Calculated properties

At the TASK level, substitutional Fe on an Ga site near the amorphous SiO2/amorphous InGaZnO4 interface (z = 2.6 Å into amorphous InGaZnO4, with z = 0 at interface 1) (remark: one site in one model; shallow levels aren't counted) shows a charge state stable throughout the band gap of amorphous InGaZnO4 of 0.00 e.

According to r2SCAN meta-GGA, substitutional Sc on an Al site near the amorphous Al2O3/amorphous InGaZnO4 interface (d = 0.5 Å from interface 2 into a-Al2O3, local coordination 4 × O) (remark: one site in one model; shallow levels aren't counted) has a charge state stable throughout the band gap of amorphous InGaZnO4 of 0.00 e.

At the r2SCAN meta-GGA level, an O vacancy with added H and F near the a-HfO2/a-InGaZnO4 interface (z = 0.0 Å into amorphous HfO2, with z = 0 at interface 1) (remark: one site in one model; shallow levels aren't counted) shows a charge state stable throughout the band gap of amorphous InGaZnO4 of 2 e.